* zirconium difluoride [R3m, #160]: PET-MAD-S 1.6+D3(BJ) (machine-learned potential) average volume per atom 14 Å^3/atom
* 4H-silver: r²SCAN DOS near EF (about ±0.2 eV) 0.266 states/eV per atom, average band velocity magnitude at EF 14.21 10⁵ m/s
* Ti4Ta4SiGe3 [Amm2, #38]: GGA-PBEsol maximum first-shell bond length around germanium 2.761 Å
* Ga3AsSb2 [Imm2, #44]: CAM-B3LYP computed minimum direct band gap 2.860 eV
* Hg3SeTe2 [I-4m2], -1.5% uniaxial strain along [100]: HISS+SOC elastic strain energy 1.246 meV atom⁻¹, axial stress under uniaxial loading (tensile positive) -0.799 GPa
* MoPt [Pmma, #51], +1% uniaxial strain along [001]: r²SCAN maximum first-shell bond length around molybdenum 2.854 Å, average transverse strain -0.239 %
* Ba2GaO3Cl [P4/nmm]: MACE-MPA-0 (machine-learned potential) formation energy -2.5 eV atom⁻¹
* Cd2InPN4 [Pmn21]: r²SCAN electron band mass 0.19 m_0
* Ti3Pt3SnSi2 [Imm2, #44]: GGA-PBEsol bulk modulus B0 168 GPa
* MnFe2Al3 [P4/mmm], at 12 GPa: WC DOS near EF (about ±0.2 eV) 0.901 states/eV per atom, electron spin polarization in an energy window around EF -69.52 %, highest spin magnetic moment among all atomic sites 1.971 μB
* Cd3Zn2STe4 [Cm], -2.4% biaxial strain in the (010) plane: vdW-DF3-opt2 computed energy band gap 0.7 eV
* Na2CaSnCl6 [R3, #146]: B3LYP+SOC average volume per atom 29 Å^3/atom
* Na2SiSO6 [R3, #146]: r²SCAN (remark: doubtful) harmonic mean of the directional hole effective masses 7.119 m_0
* ZnCdHgSe2Te [Cm]: SG4 (remark: doubtful: it includes the strain energy of another functional's geometry) E_mix (ref. Cd2HgSe2Te and Zn2HgSe2Te, both P3m1) 0.056 meV atom⁻¹
* HgZn7S4Se4 [P3m1, #156]: GGA-PBEsol formation energy -0.7 eV atom⁻¹
* AlSiS [R-3m, #166], at 4 GPa: r2SCAN+D3(BJ) average volume per atom 20 Å^3/atom
* ordered MgSe0.5Te0.5 [I-42d, #122], at 4.5 GPa: PET-MAD-S 1.6 (machine-learned potential) average volume per atom 27 Å^3/atom
* TlAlPAs [R3m, #160]: r²SCAN computed energy band gap 0.5 eV
* CuInSiGeO6 [R3, #146]: r²SCAN formation energy -1.7 eV atom⁻¹
* Cs2HOCl [P2_1/m, #11]: HSE computed minimum direct band gap 5.310 eV
* Hg2Zn4S3Se3 [P3m1, #156], -1% uniaxial strain along [0001]: HSE average volume per atom 23 Å^3/atom
* As2ZrO5 [Cmc2_1, #36]: GGA-PBEsol (remark: doubtful) harmonic mean of the directional hole effective masses 1.740 m_0
* molybdenum dinitride [P-6m2, #187], -1% biaxial strain in the (0001) plane: GGA-PBEsol (remark: without LO-TO splitting) ω_max(Γ) 1106 1/cm
* Mg3Zn5S5Se3 [P3m1]: PET-OMat-S+D3(BJ) (machine-learned potential) formation energy -1.0 eV atom⁻¹